Calculated properties

| Compound | Symmetry | System | Method | Remark | Result |
|---|---|---|---|---|---|
| CaMg₂P₂O₈ | R3̄, #148 | - | r2SCAN | without LO-TO splitting | highest phonon wavenumber at q = 0 (without LO–TO splitting) 1193 cm⁻¹ |
| FrKI₂ | R3̄m, #166 | (0001) biaxial strain, ε = +1.5% | r2SCAN | - | out-of-plane strain ε⊥ for the (0001) orientation -1.697 % |
| TaW3Mo4 | Pmmm | - | r2SCAN | - | average volume per atom 16.0 Å^3/atom |
| NaCu2VSe4 | P-42m | - | r2SCAN | doubtful | direction-averaged hole mass mh (harmonic mean) 0.693 m_0 |